Computed values

formula & system & theory & remark & smallest-magnitude principal value of the ³³S hyperfine tensor [MHz] & ³³S principal hyperfine coupling constant of intermediate magnitude [MHz] & largest-magnitude principal value of the ³³S hyperfine tensor [MHz] \\
\hline
4H-silicon carbide & vanadium-on-silicon substitution next to a sulfur-on-carbon substitution, 4H polytype, charge +2, spin 1/2, on the quasi-cubic site of C and the quasi-cubic site of Si, about Cs symmetry, nucleus: S with 3 Si at 2.19 to 2.20 Å and 1 V at 2.38 Å, part of the defect, 2.38 Å from the atom with the most spin & hybrid DFT (HSE06) & the isotropic part lacks core polarization & -8.57 & -8.89 & -10.7 \\